Simulation summary

Formula & Case & Theory & Remark & Chemical shift ΔE_b of the bromine 3d5/2 binding energy relative to bromine bonded to hafnium in HfBr4 vapour [eV] & Br 3d5/2 initial-state shift vs. Hf-bound Br in HfBr4(g) [eV] & Br 3d5/2 BE shift due to final-state effects, referenced to Br bound to Hf in HfBr4 vapor [eV] \\
\hline
hydroxylated monoclinic HfO2(-111), with 2.3 terminal OH and 2.3 bridging OH per nm² & Br atom (in Br2HHfO; bonded to Hf, and to Hf of the surface; one of 2 alike) of the adsorbed product of the step O-HfBr3* + H2O → O-HfBr2(OH)* + HBr (earlier: HfBr4 binds at O-H and loses Br as HBr), coverage 0.76 per nm² & r2SCAN ΔSCF on r2SCAN+rVV10 geometries & not checked against measurements; the product may have lower forms & -2.26 & -1.21 & -1.05 \\